DFT results

Within HISS, bromine substituting for oxygen in monoclinic HfO2 (on the O site with 3 Hf neighbours at a mean 2.08 Å, net spin 0 μB at charge +1 and 1 μB at charge 0) (remark: from an extrapolated curve; such barriers missed their lab check, and real ones can be far lower) is found to have a classical thermal barrier for electron capture from the 1D configuration-coordinate model, starting charge state +1 of 0.02 eV and a Marcus barrier for electron capture in charge state +1 of 0.03 eV.